{"formula": "La2TeI2", "sg": "#166", "case": "orbitals: I La Te", "xc": "r2SCAN+D4", "Te p contribution to the monolayer DOS at the Fermi level [%]": 1}